Crystal  Symmetry  Case  Method  Remark  Result
ZrVO4  C2/m  neutral Ar interstitial, 36-atom cell  PBEsol  -  total spin magnetic moment of the cell 6 Bohr magnetons; maximum spin magnetic moment on a single atom 0.754 Bohr magnetons
Bi2Ge3O9  P63/m  H_O (next to 1 Ge), substituted fraction x = 1/18  r2SCAN+D3(BJ)  -  total spin magnetic moment of the cell 1 Bohr magnetons; maximum spin magnetic moment on a single atom 0.151 Bohr magnetons
V2OF4  P-1  O_i^0, 28-atom host supercell  PBEsol  doubtful: it relaxed to a cell whose proportions differ from the given one's by over 8%  total spin magnetic moment of the cell 14 Bohr magnetons; maximum spin magnetic moment on a single atom 1.529 Bohr magnetons
RbAg3Se2  P-3m1  Br_Se, substituted fraction x = 1/12  r2SCAN  -  total spin magnetic moment of the cell 1 Bohr magnetons; maximum spin magnetic moment on a single atom 0.168 Bohr magnetons
FeTa2O6  C2/m  Va_O^0 (next to 1 Ta), 36-atom host supercell  MS-PBEl  doubtful  total spin magnetic moment of the cell 14 Bohr magnetons; maximum spin magnetic moment on a single atom 3.593 Bohr magnetons
MoGaO4  I41md  neutral Ga-on-Mo antisite, 36-atom cell  r2SCAN+D3(BJ)  -  total spin magnetic moment of the cell 3 Bohr magnetons; maximum spin magnetic moment on a single atom 0.603 Bohr magnetons
ordered Zr0.5Ti0.5Ge2O6  C2  Li_i^0, 36-atom host supercell  AM05  -  total spin magnetic moment of the cell 1 Bohr magnetons; maximum spin magnetic moment on a single atom 0.706 Bohr magnetons
Eu2OI2  Ibam  P_O, substituted fraction x = 1/6  PBEsol  -  total spin magnetic moment of the cell 83 Bohr magnetons; maximum spin magnetic moment on a single atom 6.657 Bohr magnetons
Hg2Zn5S6Te  R3m  Bi substituting for S (site 2 of 6), 1 in 18  GAM  doubtful: the moment doesn't fit the electron count, so bands are partly filled on this k-mesh  total spin magnetic moment of the cell 0.554 Bohr magnetons; maximum spin magnetic moment on a single atom 0.124 Bohr magnetons
MnGa2S2Se2  P1  Hg_Ga (site 2 of 2), substituted fraction x = 1/10  LDA  -  total spin magnetic moment of the cell 24 Bohr magnetons; maximum spin magnetic moment on a single atom 4.338 Bohr magnetons
K2UO4  I4/mmm  Va_K^0, 35-atom host supercell  PBEsol  doubtful: the moment doesn't fit the electron count, so bands are partly filled on this k-mesh  total spin magnetic moment of the cell 0.715 Bohr magnetons; maximum spin magnetic moment on a single atom 0.033 Bohr magnetons
CaCuAs  P31m  Co_Cu, substituted fraction x = 1/9  PBEsol+SOC  -  total spin magnetic moment of the cell 1.995 Bohr magnetons; maximum spin magnetic moment on a single atom 1.563 Bohr magnetons; maximum absolute site-resolved orbital moment m_orb 0.184 Bohr magnetons
FeGa3  P42/mnm  Mg_Ga (3-fold site), substituted fraction x = 1/24  vdW-DF-cx  -  total spin magnetic moment of the cell 1 Bohr magnetons; maximum spin magnetic moment on a single atom 0.530 Bohr magnetons
Mn2Cr3GaS8  R-3m  Fe_Mn, substituted fraction x = 1/4  r2SCAN+rVV10  -  total spin magnetic moment of the cell 1 Bohr magnetons; maximum spin magnetic moment on a single atom 4.234 Bohr magnetons
Y2Sc3In2N7  I4mm  C_N (next to 1 In and 5 Sc), C doping level: 7.14%  r2SCAN  doubtful  total spin magnetic moment of the cell 0.400 Bohr magnetons; maximum spin magnetic moment on a single atom 0.086 Bohr magnetons
MgC2  P42/mnm  Au_Mg, substituted fraction x = 1/16  mBEEF  -  total spin magnetic moment of the cell 1 Bohr magnetons; maximum spin magnetic moment on a single atom 0.413 Bohr magnetons
ZnN4H8Cl2  C2/m  S_Cl, substituted fraction x = 1/6  PBEsol  -  total spin magnetic moment of the cell 1 Bohr magnetons; maximum spin magnetic moment on a single atom 0.498 Bohr magnetons
CaO  -  Sc_Ca, substituted fraction x = 1/16  DD-r2SCANH  doubtful  total spin magnetic moment of the cell 0.250 Bohr magnetons; maximum spin magnetic moment on a single atom 0.105 Bohr magnetons
alpha-As2Te3  C2/m  vanadium at the Te position (site 3 of 3), substituted fraction x = 1/18  rVV10  doubtful  total spin magnetic moment of the cell 1 Bohr magnetons
BaGdAuSe3  Cmcm  Va_Se^0 (next to 2 Au, 2 Ba and 2 Gd), 36-atom host supercell  PBEsol  -  total spin magnetic moment of the cell 42 Bohr magnetons; maximum spin magnetic moment on a single atom 6.931 Bohr magnetons
chalcopyrite copper aluminum diselenide  I-42d  substitutional boron impurity at the copper site, substitution level 1/8  BEEF-vdW  doubtful: the moment doesn't fit the electron count, so bands are partly filled on this k-mesh  total spin magnetic moment of the cell 0.662 Bohr magnetons; maximum spin magnetic moment on a single atom 0.130 Bohr magnetons
Ga2S2Te  I41md  Ti_Ga, substituted fraction x = 1/12  r2SCAN  -  total spin magnetic moment of the cell 1 Bohr magnetons; maximum spin magnetic moment on a single atom 0.810 Bohr magnetons
Hf3TiO8  Pm  P substituting for O (site 4 of 8), 1 in 32  r2SCAN+D3(BJ)  -  total spin magnetic moment of the cell 1 Bohr magnetons; maximum spin magnetic moment on a single atom 0.350 Bohr magnetons
LT-TiPtGe  -  Be_Pt, substituted fraction x = 1/8  r2SCAN  -  total spin magnetic moment of the cell 2 Bohr magnetons; maximum spin magnetic moment on a single atom 0.327 Bohr magnetons